Computed values

r²SCAN+D3(BJ) run on AuSbS2 (space group P-1, No. 2), neutral S vacancy (site 1 of 2), 32-atom supercell, referenced to the pure elements finished: energy of formation = 1.6 eV
SevenNet-0 (machine-learned potential) run on CaLaAuSn (space group F-43m, No. 216), neutral Au-on-La antisite, 32-atom supercell, referenced to the pure elements finished: energy of formation = 1.6 eV